First-principles data

According to GGA-PBE, a 2D form of PdPtS4 (P2/m) (2 ML) has a computed band gap of 0.2 eV.